Simulation summary

## hydrogen-terminated GaN(000-1) surface, neutral P atom on N's site, 0.75 ML H coverage, 1.05 nm² surface cell
RPBE//r²SCAN+rVV10 results
remark: r2SCAN+rVV10 missed its lab check
segregation energy from the fifth atomic layer to a covered top-layer site (negative if favourable): -0.24 eV
segregation energy from the fifth atomic layer to a threefold site in the top atomic layer (negative if favorable): -1.86 eV
relative energy of the impurity in the third vs. the fifth atomic layer (negative if the third is more stable): -0.28 eV